Simulation summary

Compound; Symmetry; System; Theory; Remark; Surface energy [J/m2]
tetragonal BaAu2GaGe (100); P4/nmm; 9.2 Å thick film; vdW-DF3-opt2; doubtful: it includes the strain energy of another functional's geometry; 0.87
monoclinic Cu3O2F2 (010); P2_1/c; 9.0 Å thick film; r²SCAN; -; 0.81
MoPt2-type WPt2 (010); -; 5.9 Å thick film; DFT-LDA; doubtful: it includes the strain energy of another functional's geometry; 3.51
tetragonal SrPtCuAs2 (100); P4/nmm; 4.3 Å thick film; r2SCAN+SOC; doubtful: it includes the strain energy of another functional's geometry; 0.75
cubic LaYRhCu (110); F-43m; 12.3 Å thick film; OFR2; doubtful: it includes the strain energy of another functional's geometry; 0.96
monoclinic Ti8C3N2 (110); C2/m; 5.1 Å thick film; DFT-LDA; doubtful: it includes the strain energy of another functional's geometry; 2.77
tetragonal TiTa4W5 (110); P4/mmm; 9.0 Å thick film; r²SCAN; -; 2.92
orthorhombic CsRbPdSe2 (100); Imm2; 7.6 Å thick film; PET-OMat-S+D3(BJ) (machine-learned potential); -; 0.71
NiAgAl3; R3m; (11-20) surface, 5.7 Å film; DFT-LDA; doubtful: it includes the strain energy of another functional's geometry; 1.36
LiLa2O3H; Immm; (010) surface, 9.3 Å film; HSE; -; 1.02
tetragonal Y4Ag3Zn (110); P4/mmm; 7.5 Å thick film; r2SCAN+D3(BJ); doubtful: it includes the strain energy of another functional's geometry; 1.32
monoclinic Sc6As2S (010); C2/m; 3.7 Å thick film; BEEF-vdW; doubtful: it includes the strain energy of another functional's geometry; 1.26
cubic MgHfNiZn (110); F-43m; 6.7 Å thick film; r2SCAN+rVV10; -; 1.83
SrMgGe3; Cmcm; (001) surface, 6.1 Å film; GGA-PBEsol; -; 0.76
rhombohedral V4Cr (10-11); R-3m; 6.9 Å thick film; HSE; doubtful: it includes the strain energy of another functional's geometry; 2.99
rhombohedral Sc2InS (11-20); R3m; 5.3 Å thick film; MACE-MPA-0 (machine-learned potential); -; 0.90
hexagonal LaRu (11-20); P6_3/mmc; 9.7 Å thick film; SOGGA; doubtful: it includes the strain energy of another functional's geometry; 1.15
tetragonal Sc2HfGe2 (100); P4/mbm; 3.6 Å thick film; PET-OMAD-S (machine-learned potential); -; 1.88
tetragonal FePdP (100); P4/nmm; 5.4 Å thick film; SevenNet-l3i5 (machine-learned potential); -; 1.54
rhombohedral LuScO2 (11-20); R-3m; 6.9 Å thick film; GGA-PBEsol; -; 1.13
MgB2S4; I4/m; (100) surface, 13.5 Å film; r2SCAN+D3(BJ)-ATM; -; 0.46
monoclinic Co2Pt (100); C2/m; 15.4 Å thick film; GGA-PBEsol; -; 2.60
fully lithiated graphite (LiC6); -; (10-10) face, 11.2 Å thick film; r²SCAN; -; 4.02
tetragonal Sc5Sb4S (001); I4/mmm; 14.2 Å thick film; r²SCAN; -; 0.60